Simulation summary

Crystal, Space group, Case, Theory, Result
Au8S, Immm, started as Immm, DFT (PBEsol), length of lattice vector a 5.800 Å; cell parameter along the b axis 7.316 Å; c-axis length 7.953 Å; ρ 15.82 g/cc; mean nearest-neighbour distance 2.510 Å; shortest Au–X distance (X any atom) 2.352 Å
In₂SbAs, P-4m2, -, DFT (PBE), length of lattice vector a 4.542 Å; c-axis length 12.79 Å; ρ 5.368 g/cc; mean nearest-neighbour distance 2.762 Å; shortest center-to-vertex distance in the Sb coordination polyhedron 2.841 Å; longest Sb bond length in the first coordination shell 2.844 Å
Zn₄S₃Se, P3m1, -, DFT (PBE), length of lattice vector a 3.896 Å; c-axis length 25.49 Å; ρ 4.328 g/cc; mean nearest-neighbour distance 2.368 Å; shortest center-to-vertex distance in the Zn coordination polyhedron 2.350 Å; longest Zn bond length in the first coordination shell 2.476 Å
Ga₂PSb, P3m1, at 3 GPa, DFT (LDA), length of lattice vector a 3.976 Å; c-axis length 6.606 Å; ρ 5.363 g/cc; mean nearest-neighbour distance 2.384 Å; Ga-site bond length averaged over the 4 nearest neighbours 2.453 Å
MoW₇, P-4m2, -, DFT (PBEsol), length of lattice vector a 5.037 Å; c-axis length 5.015 Å; ρ 18.05 g/cc; mean nearest-neighbour distance 2.587 Å
Sn₃GeO₈, P2/m, -, DFT (PBE), length of lattice vector a 4.732 Å; cell parameter along the b axis 3.173 Å; c-axis length 9.499 Å; ρ 6.483 g/cc; mean nearest-neighbour distance 2.012 Å; angle β between the conventional lattice vectors a and c 90.65 °
Fe₇Sc₄Ge₆, Im-3m, -, DFT (PBE), length of lattice vector a 7.932 Å
In₂NiCo, P4/mmm, -1.6% biaxial strain parallel to (001), DFT (PBEsol), length of lattice vector a 3.059 Å; c-axis length 6.275 Å; ρ 9.819 g/cc; mean nearest-neighbour distance 2.668 Å; shortest center-to-vertex distance in the In coordination polyhedron 2.665 Å; longest In bond length in the first coordination shell 2.679 Å